{"formula": "cleavage of the Si-C bond in SiF3-CH2F by aqueous HF2⁻, a cluster model for as-deposited and plasma-treated low-k dielectrics", "case": "plus 3 explicit H2O, etchant conc. 1 M, proceeding associatively", "xc": "r2SCAN-D4/SMD//B3LYP-D4", "remark": "this method missed its lab check; no saddle was found, so a constrained structure stands in for it", "Gibbs energy of the first transition state relative to the separated reactants (Si-F forms and H transfer, 25 °C) [kJ/mol]": 26.0}
{"formula": "the reaction cyclo[C(CH2CH3)(SiI)CHCHCHCH]* → cyclo[C(CH2CH3)(Si)CHCHCHCH]* + I* on Co/Si-terminated CoSi2(110)", "xc": "rev-vdW-DF2", "remark": "not checked against measurements", "reaction energy (each species adsorbed separately) [eV]": -0.26}
{"formula": "aluminum arsenide (AlAs)", "sg": "F-43m, cubic", "case": "Cu interstitial at the As-core 90° Shockley partial dislocation, Burgers vector 1/6⟨112⟩, line along ⟨110⟩, glide plane (111), core structure: glide set, with the double-period reconstruction, one defect per 16.1 Å of line", "xc": "r²SCAN", "remark": "this method missed its lab check in Si; includes the potential of a charged line, which depends on the cell", "binding energy to the dislocation (positive if they attract, Fermi level at mid-gap, charge -1 at the core and +1 in the bulk) [eV]": 0.92, "binding energy to the dislocation (positive if they attract, charge +1) [eV]": -0.14, "binding energy to the dislocation (positive if they attract, charge -1) [eV]": 2.71}
{"formula": "ZrO2(-111) (monoclinic, clean surface)", "case": "C atom (bonded to 2 O and C, and to O of the surface) of intact adsorbed EtCOOH, adsorbed at an areal density of 0.75/nm²", "xc": "r2SCAN ΔSCF on r2SCAN+rVV10 geometries", "remark": "its lab check passed, but had no case like this; at best metastable, as a reacted form is lower; a bond of the surface opens", "core-level C 1s binding energy (from the vacuum level of the adsorbate-free surface, calibrated to one measured line) [eV]": 294.07}
{"formula": "ordered In0.25Al0.75P", "sg": "P-43m, cubic", "case": "point defect Fe_Al, alloy with an ordered atomic arrangement", "xc": "DD-RSH-CAM", "remark": "this method missed its lab check on levels", "emission width at 300 K (electron capture at charge 0) [eV]": 0.25}
{"formula": "cubic gallium phosphide", "case": "point defect Si_P, μ_tot(q = 0) = 1 μB, μ_tot(q = -1) = 0 μB", "expt.": "GaP (F-43m): defect level above the valence band = 0.21 eV (for Si, acceptor); GaP (zincblende, F-43m): defect level above the valence band = 0.203 eV (for Si, acceptor)", "xc": "HISS", "remark": "this method missed its lab check", "transition level above valence band (0/-1) [eV]": 0.28, "transition level below conduction band (0/-1) [eV]": 2.26}
{"formula": "ordered Hf0.5Zr0.5O2", "sg": "Cmmm, orthorhombic", "case": "point defect Rh_Zr", "xc": "DD-RSH-CAM", "emission width at 300 K (electron capture at charge 0) [eV]": 0.69}
{"formula": "bare β-Ga2O3(010)", "case": "ordered monolayer of the thiol C12H26S (R-SH → RS* + H*, R = dodecyl, H* on a surface anion), 2.91 molecules per nm², 2 per cell", "xc": "rev-vdW-DF2", "remark": "not checked against measurements; the uncoated surface has a lower, rebuilt form", "reaction energy per molecule (from the uncoated surface and the gas, negative if favourable) [eV]": -3.19, "reaction energy per area (from the uncoated surface and the gas, negative if favourable) [eV/nm²]": -9.3}